InGaZnO4 (amorphous), Ga atom (bonded to 4 O; to 5 O without the defect; 2.39 Å from the defect) at an O vacancy (charge 0; the missing O was bonded to 2 In, 1 Ga and 1 Zn; nearest metals In at 2.1 Å, Zn at 2.2 Å, In at 2.3 Å, Ga at 2.4 Å and Zn at 3.3 Å) by HSE06 on r2SCAN geometries (remark: such values missed their lab check; a learned potential made the glass) => quadrupole coupling C_Q of ⁷¹Ga 39.1 MHz